Simulation summary

With rev-vdW-DF2, we obtain for CH3C(CH2)CH3 adsorbed on Ru/Si-terminated CsCl-type RuSi(110) a zero-point energy change on adsorption of 0.04 eV, a net Bader charge on the adsorbate of -0.06 e, a work function change on adsorption (one adsorbate per 0.97 nm²) of -0.78 eV and a highest harmonic wavenumber of the adsorbate of 3086 cm-1. Calculations on the binding of the C₅H₇O₂⁻ anion to [Ba(H₂O)₉]²⁺ yielding [Ba(C₅H₇O₂)(H₂O)₆]⁺ + 3 H₂O in water (ligand, in any protonation state: acetylacetonate) with PBE0-D3(BJ)/SMD//B3LYP-D4 with 12 explicit outer waters (remark: the same calculation in ωB97M-V/SMD missed its lab check; the method's mean absolute error on like measurements is 2.2 log units) yield a log10 of the binding constant at 25 °C of 3.6. Calculations on the θ-CuAl₂(001) slab with one Zn atom substituted at the Cu site 3.5 Å below its Al-terminated surface with rev-vdW-DF2 yield a height of Zn above the clean surface's top atoms of -3.42 Å, a displacement of Zn from the lattice site of 0.04 Å, a distance from Zn to the nearest Cu of 2.43 Å, a distance from Zn to the nearest Al of 2.62 Å, a Bader charge of Zn of -1.27 e and a largest displacement of a host atom of 0.09 Å. Calculations on the gas-phase dissociative electron attachment e⁻ + SiCl3(NMe2) → SiCl2(NMe2) + Cl⁻ with CCSD(T)//ωB97X-D3(BJ) (remark: not checked against measurements) yield a thermochemical threshold energy at 0 K of 1.22 eV. With a mean-field microkinetic model on r2SCAN+rVV10//rev-vdW-DF2 (worse than guessing on published processes), we obtain for thermal ALD of RhSi on Si-terminated MnP-type RhSi(011) (axes b < a < c) from [RhCl(CO)2]2, then SiH2I2 (doses: 10 Pa for 2 s then 100 Pa for 10 s, with 5 s purges) (remark: this model missed its lab check; growth from the precursor alone may be false; the model has no sink for the precursor's carbon, so any that stays limits growth; saturation is unsure, as dense layers rebuild the surface; self-limited growth; the amount may depend on the film's assumed reach) a net Rh growth per cycle (400 °C) of 24 atoms/nm² and a net Si growth per cycle (400 °C) of 32 atoms/nm². Calculations on an O atom (bonded to C and Si, and to Zn of the surface) of intact adsorbed Si(OEt)4 on pristine surface of amorphous InGaZnO₄ (adsorbed at an areal density of 0.86/nm²) with r2SCAN ΔSCF on r2SCAN+rVV10 geometries (remark: not checked against measurements; one small patch, and a learned potential made the glass; at best metastable, as a reacted form is lower) yield a core-level O 1s binding-energy shift (relative to O bonded to C and Si in gaseous Si(OEt)4) of 0.71 eV, an initial-state part of the O 1s shift (relative to O bonded to C and Si in gaseous Si(OEt)4) of 2.14 eV and a final-state (screening) part of the O 1s shift (relative to O bonded to C and Si in gaseous Si(OEt)4) of -1.43 eV. With HISS, we obtain for interstitial O in amorphous Ga-Zn-O with an Ga/Zn atomic ratio of 1/5 (site that at defect charge 0 hosts a peroxo group, with two O–Zn bonds of 1.99 and 2.02 Å from one O and two of 2.05 and 2.12 Å from the other) (remark: a learned potential made the glass; not checked against measurements, and a related check on crystals missed; a single hole may be bound too weakly; one site in one model) a transition level below conduction band (0/-1) of 1.60 eV, a transition level below conduction band (-1/-2) of 1.74 eV, a transition level above valence band (0/-1) of 1.79 eV and a transition level above valence band (-1/-2) of 1.65 eV. With RPBE + a Boltzmann size-effect model, we obtain for NaTl-type LiZn in Fd3̄m (orientation-averaged, single crystal, diffuse surface scattering (p = 0)) (remark: not checked against measurements; its bulk resistivity comes from a calculation that missed its lab check) a thin-film resistivity at 295 K (5 nm thick) of 17.3 μΩ cm, a thin-film resistivity at 295 K (10 nm thick) of 13.1 μΩ cm, a thin-film resistivity at 295 K (20 nm thick) of 10.9 μΩ cm and a thin-film resistivity at 295 K (50 nm thick) of 9.62 μΩ cm. With one-shot HSE06 on r2SCAN+rVV10 orbitals and geometries, we obtain for a free-standing ZrO₂ slab (parent phase: polar orthorhombic Pca21, orientation: (110), cation layers: 8) (polar along c, each face carrying 1 NH in place of 1 O per 37 Å²) (remark: this method missed its lab check; sensitive to the arrangement of H; the k-mesh can miss a band edge) an ionisation energy (from the bulk band edge, mean of both faces) of 6.77 eV. Calculations on HF attack on an In(OH)F(H₂O)-OIn(OH)₂(H₂O) cluster representing In₂O₃ with In–O bond rupture in aqueous medium (pathway with the entering group first bound to the metal, at 1 M etchant with 3 more explicit waters) with ωB97M-V/SMD//B3LYP-D4 (remark: this method missed its lab check; the metal has fewer neighbors than in many solids, so may react far more easily than its film; the metal may hold too few waters; ωB97M-V's barriers on metals are below measured ones; forms with a further bridge, which can be much lower, were left out) yield a Gibbs energy barrier at 25 °C (largest rise from the reactants or any minimum reached first) of 45.2 kJ/mol and a log10 of the Eyring rate per bond in s⁻¹ (25 °C, 1 mol/L of etchant) of 4.9. Calculations on the formation of the NbFCl⁺/F⁻ ion pair in electron collisions with free NbF₂Cl molecules with B2GP-PLYP-D3(BJ)//ωB97X-D3(BJ) (remark: not checked against measurements) yield a thermochemical threshold energy at 0 K of 10.59 eV. Calculations on the Mo_Si defect in Si (charge -1, spin 1/2, about D2d symmetry, nucleus: Si with 4 Si at 2.35 to 2.36 Å, 7.71 Å from the atom with the most spin, mean of 4 alike) with HSE06 hybrid DFT (remark: the isotropic part lacks core polarization) yield a principal ²⁹Si hyperfine value (smallest in size) of -1.42 MHz, a principal ²⁹Si hyperfine value (middle in size) of -1.55 MHz and a principal ²⁹Si hyperfine value (largest in size) of -1.79 MHz. With r2SCAN+rVV10, we obtain for the PtSe₂(1L)/Ga₂Se₃(1L) stack (polar Ga₂Se₃, α-In₂Se₃ prototype) (1×1 top layer, 1×1 polar bottom layer strained to fit, its intrinsic dipole pointing to PtSe₂ above its fourfold side) (remark: not checked against measurements) an interlayer binding energy of 17.05 meV/Å², an interlayer spacing between the facing atomic planes of 3.180 Å, an electrostatic potential step (vacuum above minus below) of 1.117 V and an electron transfer from the polar layer to PtSe2 of 6.19 ×10¹² cm⁻². With r2SCAN+rVV10, we obtain for Gd-doped layered hexagonal AlN (16.7% of cation sites, layers held flat) (film constrained in plane to the (0001) net of the wurtzite phase, equibiaxial strain -1%, alloy modeled by one Al₄₀Gd₈N₄₈ SQS) a volume per cation site of 21.57 Å³, a c/a ratio of 1.527 and a mean in-plane stress (positive if tensile) of -27.4 GPa. With DFT-LDA, we obtain for TiO₂ in the anatase structure with Ti-site substitution of 1 Te per 8 f.u. (fully optimized at 0 GPa, P4̄2m space group) (remark: not checked against measurements) a theoretical band gap of 0.55 eV. With HSE06-D3//r2SCAN+rVV10, we obtain for α-cristobalite SiO₂(101) (4.9 single silanols per nm²) with adsorbed Al₂Cl₆ (adsorbed as the whole molecule, 0.61 per square nanometre) (remark: the same calculation in r2SCAN+rVV10 missed its lab check; partly dissociated, with a bond stretched by over 18%; at best metastable, as a reacted form is lower in r2SCAN+rVV10) an adsorption energy (negative if bound) of -1.50 eV. Calculations on aqueous SiH2(OH)-AsH2 (before any attack on the bond shown by the dash) with B3LYP-D4/C-PCM yield a Si-As distance (bond to the leaving group) of 2.373 Å. With HSE06 ΔSCF on r2SCAN geometries, we obtain for a P_C-Fᵢ pair in 4H-SiC (4H polytype, charge 0, on the C site with 4 Si at 1.88 to 1.90 Å, atom: Si with 3 C at 1.87 to 1.90 Å, 1 F at 2.01 Å and 1 P at 2.18 Å, 2.0 Å from the defect) (remark: such values missed their lab check; the frozen core may make Si's shifts 10 to 20% too large) a core-level Si 2p binding-energy shift (relative to the same site in the perfect crystal) of 0.03 eV and a core-level Si 2p binding-energy shift (relative to the mean over Si's sites in the perfect crystal) of 0.05 eV. Calculations on an adlayer of acac on Mo(321) (1.67 nm² cell, acac: acetylacetonate) with rev-vdW-DF2 (remark: not checked against measurements) yield a mean formation energy per adsorbate (0.6 per nm², against CH4(g), H2O(g) and H2(g)) of 1.88 eV, a mean formation energy per adsorbate (1.2 per nm², against CH4(g), H2O(g) and H2(g)) of 1.88 eV, a mean formation energy per adsorbate (1.8 per nm², against CH4(g), H2O(g) and H2(g)) of 1.91 eV, a mean formation energy per adsorbate (2.4 per nm², against CH4(g), H2O(g) and H2(g)) of 1.95 eV, a mean formation energy per adsorbate (3.0 per nm², against CH4(g), H2O(g) and H2(g)) of 2.41 eV and a mean formation energy per adsorbate (3.6 per nm², against CH4(g), H2O(g) and H2(g)) of 2.66 eV. Calculations on a bilayer of MoSSe (S-Mo-Se from the bottom) on MoSSe (Se-Mo-S from the bottom) in AbA BaB stacking (stacking sequence read from the bottom up, capital letters denote anions) with DFT-LDA (remark: not checked against measurements) yield an interlayer spacing between the facing atomic planes of 2.914 Å, an interlayer shear mode of rigid layers of 20.8 cm-1 and an interlayer breathing mode of rigid layers of 36.3 cm-1. With r2SCAN+SOC, we obtain for Ti2AlC MAX phase in P63/mmc (remark: not checked against measurements) a ballistic conductance per area (across the (0001) plane) of 0.182 ×10¹⁵ S/m², a ballistic conductance per area (across the (10-10) plane) of 0.542 ×10¹⁵ S/m², a ballistic conductance per area (across the (11-20) plane) of 0.521 ×10¹⁵ S/m², a ballistic conductance per area (across the (10-11) plane) of 0.538 ×10¹⁵ S/m² and a ballistic conductance per area (mean over all planes) of 0.453 ×10¹⁵ S/m². With transition-state theory on ωB97M(2)//PBE0-D3(BJ), we obtain for the gas-phase reaction AsH2(SH) → AsH + H2S (remark: not checked against measurements; the products need a change of spin) a log10 of the high-pressure rate constant in s⁻¹ (200 °C) of -8.8, a log10 of the high-pressure rate constant in s⁻¹ (300 °C) of -4.9 and a log10 of the high-pressure rate constant in s⁻¹ (400 °C) of -2.1. With PBEsol ΔSCF on r2SCAN+rVV10 geometries, we obtain for an O atom (in a molecule with no bond to the surface; bonded to H and C; donating an H bond to O) of intact adsorbed CF3COOH on amorphous Al₂O₃ with a surface OH density of 7.2 nm⁻² (adsorbed at an areal density of 0.90/nm²) (remark: its lab check passed, but had no case like this; one small patch, and a learned potential made the glass; the surface is metastable, as it has a lower form; at best metastable, as a reacted form is lower) a core-level O 1s binding energy (from the vacuum level of the adsorbate-free surface, calibrated to one measured line) of 538.47 eV and a core-level O 1s binding-energy shift (relative to the substrate's own line) of 2.43 eV. Calculations on an O atom (bonded to 3 Ga; 3.65 Å from the defect) at an O vacancy (charge +2; the missing O was bonded to 3 Ga; nearest metals Ga at 2.4 Å, Ga at 2.4 Å, Ga at 3.0 Å, Ga at 3.2 Å and Ga at 3.5 Å) in Ga₂O₃ in the amorphous phase with r2SCAN meta-GGA (remark: such values missed their lab check; a learned potential made the glass; includes a lasting rearrangement of the glass) yield a quadrupole coupling C_Q of ¹⁷O of 4.48 MHz and a field-gradient asymmetry η of 0.68.